Relaxed structures from a DFT study of 4H-SiC (P63mc) with O on 1.56% of the Si sites (7.6×10²⁰ cm⁻³); periodic array of neutral dopants, site beside 4 C (hexagonal), at the undoped r2SCAN lattice

They can include metastable forms, forms that only their symmetry keeps from distorting, and reference structures, such as a clean host or a free molecule. Many lattices were held, and may come from another functional.

A doped cell (64 C, 1 O and 63 Si atoms, net moment 2 μB), relaxed in r2SCAN on the undoped crystal's lattice:
128
Lattice="0 0 10.0772 12.3113 0 0 -6.1556 10.6619 0" pbc="T T T"
Si 1.526 2.659 0.018
Si 4.611 2.662 0
Si 10.767 2.662 0.008
Si -0.003 5.329 0.003
Si 9.23 5.329 0.002
Si -1.542 7.995 0.003
Si 7.689 7.994 0.008
Si -3.09 10.654 0.018
Si 6.093 10.625 0.078
C 9.009 0.12 1.792
C 4.609 7.742 1.792
C 1.528 2.655 1.903
C 4.608 2.66 1.889
C 7.679 2.679 1.879
C 10.77 2.666 1.897
C -0.004 5.328 1.892
C 3.061 5.307 1.883
C 6.16 5.311 1.879
C 9.232 5.33 1.889
C -1.543 7.994 1.892
C 1.53 7.991 1.879
C 7.694 7.994 1.897
C -3.092 10.658 1.903
C -0.029 10.659 1.883
C 6.127 10.645 2.059
Si 3.072 1.774 2.53
Si 6.151 1.776 2.513
Si 9.222 1.796 2.51
Si -1.543 4.444 2.524
Si 1.531 4.434 2.524
Si 4.613 4.439 2.513
Si 7.691 4.441 2.512
Si -3.078 7.104 2.524
Si -0.003 7.106 2.519
Si 3.057 7.093 2.512
Si 6.166 7.089 2.51
Si -1.55 9.771 2.524
Si 1.516 9.762 2.512
Si -0.01 1.799 2.566
Si -4.602 9.754 2.566
O 4.944 9.963 2.793
C 4.74 9.845 4.328
C 0.016 1.806 4.448
C 3.082 1.78 4.426
C 6.161 1.779 4.409
C 9.241 1.799 4.398
C -1.534 4.449 4.419
C 4.621 4.446 4.409
C 7.7 4.446 4.406
C 1.546 4.452 4.42
C -3.07 7.109 4.419
C 0.008 7.112 4.414
C 3.089 7.123 4.401
C 6.178 7.104 4.398
C -4.584 9.772 4.448
C -1.527 9.775 4.42
C 1.557 9.776 4.401
Si 6.169 0.002 5.031
Si 9.266 0.021 4.97
Si 4.623 2.669 5.038
Si 7.698 2.672 5.028
Si -3.075 5.332 5.04
Si 0.005 5.337 5.042
Si 3.086 5.342 5.031
Si 6.163 5.331 5.028
Si -1.532 7.998 5.042
Si 1.55 8.003 5.032
Si 4.651 8.014 4.97
Si 0.067 0.038 5.075
Si 3.099 0.005 5.059
Si -1.535 2.677 5.051
Si 1.554 2.681 5.059
Si -4.605 7.994 5.051
C 0.009 0.005 6.948
C 6.157 -0.001 6.917
C -1.539 2.667 6.938
C 4.618 2.666 6.926
C 7.698 2.67 6.915
C -3.077 5.331 6.929
C 0.001 5.332 6.93
C 3.078 5.332 6.917
C 6.161 5.332 6.915
C -4.615 7.996 6.938
C -1.538 7.997 6.93
C 1.541 7.998 6.918
C 4.626 8.017 6.883
C 3.1 10.66 6.883
C 3.078 0.004 6.95
C 1.542 2.664 6.95
Si 7.698 0.889 7.526
Si 4.619 6.223 7.526
Si 3.083 8.888 7.531
Si 1.535 0.886 7.6
Si 4.62 0.89 7.563
Si 10.776 0.888 7.563
Si 0.001 3.556 7.569
Si 3.081 3.556 7.563
Si 6.156 3.554 7.552
Si 9.233 3.555 7.561
Si -1.539 6.22 7.561
Si 1.541 6.221 7.554
Si 7.695 6.218 7.561
Si -3.076 8.884 7.569
Si 0.002 8.885 7.554
Si 6.157 8.889 7.563
C 7.677 0.891 9.416
C 6.149 3.55 9.445
C 1.535 6.216 9.449
C 4.61 6.203 9.416
C -0.005 8.883 9.449
C 3.073 8.882 9.43
C 1.501 0.867 9.516
C 4.602 0.885 9.456
C 10.759 0.881 9.466
C 3.068 3.543 9.456
C -0.006 3.55 9.462
C 9.23 3.552 9.455
C -1.542 6.218 9.455
C 7.69 6.217 9.455
C -3.084 8.881 9.462
C 6.143 8.877 9.466
Si 6.147 -0.001 10.07
Si 7.686 2.662 10.068
Si 3.073 5.324 10.07
Si 6.149 5.326 10.068
Si 1.537 7.995 10.068
Si 4.603 7.979 10.052
Si 3.056 10.658 10.052

A doped cell (64 C, 1 O and 63 Si atoms, net moment 2 μB), relaxed in r2SCAN on the undoped crystal's lattice:
128
Lattice="0 0 10.0772 12.3113 0 0 -6.1556 10.6619 0" pbc="T T T"
Si 3.097 0 0.003
Si 6.156 0.002 0
Si 9.215 0 0.003
Si -3.081 5.345 0.001
Si 3.081 5.345 0.001
Si 6.156 5.336 0.007
Si -4.59 7.995 0.043
Si -1.535 7.997 0.005
Si 1.535 7.997 0.005
Si 4.59 7.995 0.043
O 6.156 10.295 0.283
C 6.156 10.513 1.814
C 1.537 2.649 1.868
C 10.774 2.649 1.868
C 4.616 2.661 1.882
C 7.696 2.661 1.882
C -3.073 5.32 1.891
C 0 5.324 1.881
C 3.073 5.32 1.891
C 6.156 5.324 1.896
C -4.598 7.964 1.918
C -1.537 7.987 1.894
C 1.537 7.987 1.894
C 4.598 7.964 1.918
C -3.076 10.649 1.888
C 3.076 10.649 1.888
C 0 10.657 1.887
Si 0 1.723 2.43
Si 3.079 1.766 2.508
Si 6.156 1.773 2.515
Si 9.233 1.766 2.508
Si -1.532 4.429 2.512
Si 1.532 4.429 2.512
Si 4.614 4.435 2.521
Si 7.697 4.435 2.521
Si -3.065 7.09 2.54
Si 0 7.1 2.522
Si 3.065 7.09 2.54
Si 6.156 7.095 2.538
Si -4.59 9.733 2.527
Si 4.59 9.733 2.527
Si -1.534 9.765 2.519
Si 1.534 9.765 2.519
C 0 1.744 4.358
C 3.081 1.773 4.402
C 6.156 1.775 4.41
C 9.23 1.773 4.402
C -1.537 4.441 4.402
C 1.537 4.441 4.402
C 4.617 4.441 4.416
C 7.695 4.441 4.416
C -3.079 7.107 4.435
C 0 7.105 4.416
C 3.079 7.107 4.435
C 6.156 7.107 4.433
C -4.618 9.769 4.421
C -1.536 9.768 4.41
C 1.536 9.768 4.41
C 4.618 9.769 4.421
Si -1.536 2.659 5.005
Si 1.536 2.659 5.005
Si 4.617 2.663 5.035
Si 7.695 2.663 5.035
Si -3.077 5.328 5.042
Si 0 5.328 5.034
Si 3.077 5.328 5.042
Si 6.156 5.328 5.046
Si -1.537 7.996 5.045
Si 1.537 7.996 5.045
Si -3.071 10.659 5.032
Si 0 10.66 5.037
Si 3.071 10.659 5.032
Si 6.156 10.656 5.043
Si 4.623 7.999 5.065
Si 7.688 7.999 5.065
C 3.086 -0.001 6.909
C 6.156 0.002 6.924
C 9.226 -0.001 6.909
C -1.537 2.682 6.889
C 1.537 2.682 6.889
C 4.617 2.668 6.924
C 7.695 2.668 6.924
C -3.082 5.342 6.928
C 0 5.338 6.922
C 3.082 5.342 6.928
C 6.156 5.338 6.934
C -1.539 8.002 6.932
C 1.539 8.002 6.932
C 0 0.029 6.953
C 4.634 8.021 6.969
C 7.678 8.021 6.969
Si 1.559 0.914 7.535
Si 10.752 0.914 7.535
Si 0 3.558 7.537
Si 3.077 3.563 7.548
Si 9.234 3.563 7.548
Si 4.617 0.89 7.556
Si 7.694 0.89 7.556
Si 6.156 3.558 7.559
Si -1.539 6.225 7.557
Si 1.539 6.225 7.557
Si 4.621 6.232 7.568
Si 7.69 6.232 7.568
Si -3.076 8.895 7.567
Si 0 8.89 7.561
Si 3.076 8.895 7.567
Si 6.156 8.952 7.64
C 1.764 1.024 9.353
C 10.547 1.024 9.353
C 0 3.563 9.435
C 3.09 3.583 9.444
C 9.222 3.583 9.444
C 4.635 0.89 9.452
C 7.676 0.89 9.452
C 6.156 3.562 9.453
C -1.54 6.225 9.452
C 1.54 6.225 9.452
C 4.625 6.236 9.462
C 7.687 6.236 9.462
C -3.073 8.889 9.463
C 0 8.887 9.457
C 3.073 8.889 9.463
C 6.156 8.927 9.632
Si -1.545 2.693 10.064
Si 1.545 2.693 10.064
Si 4.617 2.669 10.07
Si 7.694 2.669 10.07
Si 0 5.335 10.07

A doped cell (64 C, 1 O and 63 Si atoms), relaxed in r2SCAN on the undoped crystal's lattice:
128
Lattice="0 0 10.0772 12.3113 0 0 -6.1556 10.6619 0" pbc="T T T"
Si 3.076 -0.001 0.001
Si 6.157 -0.001 0.001
Si -1.539 2.665 0.001
Si 1.538 2.664 0.001
Si 4.617 2.665 0.001
Si 7.696 2.664 0.001
Si -3.078 5.331 0.001
Si 0 5.331 0.001
Si 3.078 5.333 0.001
Si 6.155 5.333 0.001
Si -4.617 7.997 0.001
Si -1.539 7.996 0.001
Si 1.539 7.997 0.001
Si 4.617 8.016 0.005
Si 3.095 10.652 0.005
Si 6.138 10.652 0.005
C 0.123 0.071 1.86
C 9.11 0.071 1.86
C -1.539 2.671 1.889
C 1.54 2.672 1.889
C 4.617 2.665 1.889
C 7.693 2.672 1.889
C -3.077 5.332 1.89
C -0.001 5.332 1.89
C 3.073 5.327 1.889
C 6.16 5.327 1.889
C 4.617 7.854 1.86
C -4.612 7.993 1.889
C -1.539 7.995 1.89
C 1.534 7.993 1.889
C -3.072 10.66 1.889
C -0.006 10.66 1.889
Si -0.008 1.788 2.528
Si 3.076 1.776 2.518
Si 6.157 1.776 2.518
Si 9.242 1.788 2.528
Si -1.539 4.445 2.521
Si 1.537 4.444 2.52
Si 4.617 4.444 2.518
Si 7.696 4.444 2.52
Si -3.076 7.107 2.521
Si -0.002 7.107 2.521
Si 3.064 7.11 2.528
Si 6.169 7.11 2.528
Si -4.611 9.761 2.528
Si -1.539 9.771 2.52
Si 1.534 9.761 2.528
O 4.617 9.773 2.853
C -0.001 1.783 4.416
C 3.077 1.777 4.414
C 6.156 1.777 4.414
C 9.234 1.783 4.416
C -1.539 4.443 4.416
C 1.538 4.443 4.415
C 4.617 4.443 4.414
C 7.695 4.443 4.415
C -3.077 7.108 4.416
C -0.001 7.108 4.416
C 3.072 7.106 4.416
C 6.161 7.106 4.416
C -4.612 9.77 4.416
C -1.539 9.772 4.415
C 1.534 9.77 4.416
C 4.617 9.773 4.369
Si 0.012 0.007 5.02
Si 3.08 0 5.039
Si 6.153 0 5.039
Si 9.221 0.007 5.02
Si -1.539 2.668 5.043
Si 1.54 2.667 5.039
Si 4.617 2.665 5.038
Si 7.693 2.667 5.039
Si -3.077 5.331 5.04
Si 0 5.331 5.04
Si 3.077 5.329 5.039
Si 6.156 5.329 5.039
Si -4.614 7.995 5.043
Si -1.539 7.996 5.04
Si 1.537 7.995 5.043
Si 4.617 7.982 5.02
C 3.078 0 6.927
C 6.156 0 6.927
C -1.539 2.666 6.929
C 1.539 2.666 6.927
C 4.617 2.665 6.926
C 7.695 2.666 6.927
C -3.078 5.331 6.929
C 0 5.331 6.929
C 3.077 5.331 6.927
C 6.156 5.331 6.927
C -4.616 7.996 6.929
C -1.539 7.996 6.929
C 1.538 7.996 6.929
C 4.617 8.003 6.912
C 3.083 10.659 6.912
C 6.15 10.659 6.912
Si 1.537 0.887 7.554
Si 4.617 0.889 7.56
Si 7.697 0.887 7.554
Si 10.772 0.888 7.553
Si 0 3.554 7.56
Si 3.078 3.554 7.56
Si 6.155 3.554 7.56
Si 9.233 3.554 7.56
Si -1.539 6.219 7.56
Si 1.539 6.219 7.56
Si 4.617 6.222 7.554
Si 7.695 6.219 7.56
Si -3.077 8.885 7.56
Si 0 8.885 7.56
Si 3.078 8.885 7.553
Si 6.155 8.885 7.553
C 10.772 0.888 9.449
C 3.078 8.885 9.449
C 6.155 8.885 9.449
C 1.536 0.887 9.451
C 4.617 0.888 9.453
C 7.698 0.887 9.451
C 0 3.554 9.454
C 3.077 3.554 9.453
C 6.156 3.554 9.453
C 9.234 3.554 9.454
C -1.539 6.219 9.455
C 1.539 6.22 9.454
C 4.617 6.223 9.451
C 7.695 6.22 9.454
C -3.078 8.885 9.454
C 0 8.885 9.454
